Task: estimate the DFT-HSE06 result for N_O in amorphous Ga-Zn oxide (Ga:Zn = 2:1) (site: O, original bonds: O–Ga 1.86 Å, O–Ga 1.92 Å, O–Ga 2.02 Å) (remark: a learned potential made the glass; not checked against measurements, and a related check on crystals missed; a single hole may be bound too weakly; one site in one model; includes a lasting rearrangement of the glass).
Answer: effective electron correlation energy (U) 0.12 eV

Task: estimate the r2SCAN+rVV10 result for wurtzite AlN with Mg on 8.33% of the cation sites and Ti on 8.33% of the cation sites ((0001) film at -2% biaxial strain, one quasi-random Al40Mg4Ti4N48 cell) (remark: this method missed its lab check).
Answer: ε∞ perpendicular to c 4.54 and out-of-plane optical dielectric constant (parallel to c) 4.89

Q: What does RPBE ΔSCF on r2SCAN+rVV10 geometries give for a surface Mo atom (bonded to 10 Mo, and to Hf of the adsorbate; level with the adsorbate-free surface's top heavy atom) beside the adsorbed product of the step Hf(NMe2)4 → Hf(NMe2)3* + NMe2* on bare Mo(110) (coverage 0.89 per nm²) (remark: its lab check passed, but had no case like this; the product may have lower forms)?
A: The Mo 3d5/2 binding energy (referenced to the Fermi level, calibrated to one measured line) is 227.53 eV and the Mo 3d5/2 binding energy shift relative to the substrate peak is -0.37 eV.

Task: estimate the r2SCAN on r2SCAN+rVV10 geometries result for a Cl atom (bonded to 2 Ru of the surface) of reacted MoO2Cl2 (split into ClMoO2 (on O and Ru) and Cl (on Ru)) on Ru(0001) surface with a 1/4 ML p(2×2) oxygen adlayer in hcp hollow sites (surface coverage 0.99 nm⁻²) (remark: other products may be lower).
Answer: Bader charge on Cl in the ground state -0.44 e, net Bader charge of the core-ionized chlorine atom, core-hole charge included 0.01 e and Bader electrons gained by the adsorbate upon core-hole creation (overestimates the charge transfer) 0.64